DFT results

Cu2CdIn2Se5 [C2221], (501) surface plane by DFT (r2SCAN) -> surface energy 0.43 J/m2
rock-salt scandium monobismuthide [Fm-3m], (100) surface plane by r2SCAN+rVV10 -> surface energy 0.68 J/m2
Cd2AsBr [I-42d], (101) surface plane by r2SCAN+rVV10 -> surface energy 0.36 J/m2
Zr2Ga3 [Fdd2], (101) surface plane by DFT (r2SCAN) -> surface energy 1.73 J/m2
HfSiO4 [I41/amd], (110) surface by DFT (r2SCAN) -> surface energy 1.51 J/m2
PrPd2Si2 [I4/mmm], (116) surface plane by DFT (r2SCAN) -> surface energy 1.41 J/m2
α-GaO(OH) [Pnma], (100) surface by r2SCAN+rVV10 -> surface energy 0.83 J/m2
V [Im-3m], (100) surface by DFT (r2SCAN) -> surface energy 2.60 J/m2; vs measured: V (bcc, Im-3m): mean surface energy = 2.5 J/m²
Mn4FeCo3 [Immm], (114) surface plane by DFT (r2SCAN) -> surface energy 2.30 J/m2
Hf2GaC [P63/mmc], (10-11) surface plane by DFT (r2SCAN) -> surface energy 2.19 J/m2
NiGeTeO6 [P-31c], (0001) surface by r2SCAN+U (remark: may be polar) -> surface energy 2.06 J/m2
CrTiN2 [R-3m], (10-17) surface by DFT (r2SCAN) -> surface energy 1.90 J/m2